DFT results

Crystal & Case & Method & Remark & Result \\
\hline
interstitial O at an asymmetric Σ75 (3 -4 0)/(2 -11 10) GB in fcc Cu, 52.2° & MLIP stability rank 2/96 (rank 1 most stable), solute coverage 1.04 atoms/nm² & LAK + Landauer transport & the same calculation in r2SCAN missed its lab check on pure metals' clean boundaries & change in specific resistance relative to the clean grain boundary 0.11 fΩ m²; resistance-area product 0.312 fΩ m²; ⟨R⟩, average electron reflection probability 26.7 %; specific Landauer conductance (per unit area) 0.8553 ×10¹⁵ S/m² \\
bcc Mo Σ5 (310)[001] symmetrical tilt grain boundary containing Al & dopant on Mo site, 3.19 dopant atoms/nm² & PBEsol + Landauer transport & the same calculation in r2SCAN missed its lab check on pure metals' clean boundaries; may not be converged & change in specific resistance relative to the clean grain boundary 0.317 fΩ m²; resistance-area product 0.955 fΩ m²; ⟨R⟩, average electron reflection probability 54.8 %; specific Landauer conductance (per unit area) 0.5733 ×10¹⁵ S/m² \\
interstitial O at the asymmetric 64° grain boundary (8 -9 1 12)/(3 2 -5 -18) in hcp Ru & site ranked 116 of 159 from the most stable by a learned potential, 0.8 solute atoms per nm² & LAK + Landauer transport & the same calculation in r2SCAN missed its lab check on pure metals' clean boundaries & change in specific resistance relative to the clean grain boundary 0.070 fΩ m²; resistance-area product 0.769 fΩ m²; R̄ (incident from (8 -9 1 12) grain) 56.2 %; R̄ (incident from (3 2 -5 -18) grain) 58.0 %; specific Landauer conductance (per unit area) 0.7428 ×10¹⁵ S/m² \\